Calculations on a cadmium atom occupying an indium lattice site (Cd_In) (12-fold site) in YAgIn5 intermetallic [P4/mmm] (1 in 20) with LDA yield a DOS within ~0.4 eV of E_F of 0.428 states/eV per atom.

Calculations on indium gallium phosphide (In3GaP4) [Pm-3m] with TPSS yield a DOS within ~0.4 eV of E_F of 0.455 states/eV per atom.

With r2SCAN, we obtain for Si3C2Ge [Pmn2_1] a DOS within ~0.4 eV of E_F of 0.110 states/eV per atom.

With HSE06, we obtain for platinum indium sulfide (Pt2InS3) [P-3m1] a DOS within ~0.4 eV of E_F of 0.213 states/eV per atom.

With GAM, we obtain for Ca2Pd4Ga3Sn intermetallic [P-4m2] a DOS within ~0.4 eV of E_F of 0.488 states/eV per atom.

Calculations on an antimony atom occupying a germanium lattice site (Sb_Ge) (4-fold site) in calcium platinum germanide (Ca2PtGe2) [C2/m] (1 in 12) with HISS yield a DOS within ~0.4 eV of E_F of 0.286 states/eV per atom.

Calculations on LaPt4Al3 intermetallic [C2/m] with AM05 yield a DOS within ~0.4 eV of E_F of 0.306 states/eV per atom.

Calculations on a tantalum atom occupying a tin lattice site (Ta_Sn) in δ-SnAu (1 in 16) with mBEEF yield a DOS within ~0.4 eV of E_F of 0.389 states/eV per atom.

Calculations on a neutral hafnium vacancy (V_Hf) in scandium hafnium nitride (ScHfN) [P3m1] (27-atom cell) with r2SCAN+SOC yield a DOS within ~0.4 eV of E_F of 0.659 states/eV per atom.

With HSE06, we obtain for a neutral lithium interstitial (Li_i) in tin germanide (SnGe) [Cm] (36-atom cell) a DOS within ~0.4 eV of E_F of 0.122 states/eV per atom.

With HSE06, we obtain for a neutral vanadium vacancy (Vac_V) in VNi2Al intermetallic [P4/mmm] (32-atom cell) a DOS within ~0.4 eV of E_F of 0.568 states/eV per atom.

Calculations on tantalum molybdenum niobium carbide (Ta9MoNb2C6) [P3m1] (middle pair) with PBEsol yield a DOS within ~0.4 eV of E_F of 0.344 states/eV per atom.

With r2SCAN, we obtain for a selenium atom occupying a sulfur lattice site (Se_S) in lanthanum bismuth sulfide (La2BiS) [R-3m] (25% Se) a DOS within ~0.4 eV of E_F of 0.458 states/eV per atom.

With LAK, we obtain for Pd6Pt2AsP [Cm] a DOS within ~0.4 eV of E_F of 0.441 states/eV per atom.

Calculations on BaLaTe2 [R3m] with LDA yield a DOS within ~0.4 eV of E_F of 0.539 states/eV per atom.

With HSE06, we obtain for a neutral tantalum vacancy (V_Ta) (next to 12 Al) in Ta2CuAl5 intermetallic [P4/mmm] (32-atom cell) a DOS within ~0.4 eV of E_F of 0.304 states/eV per atom.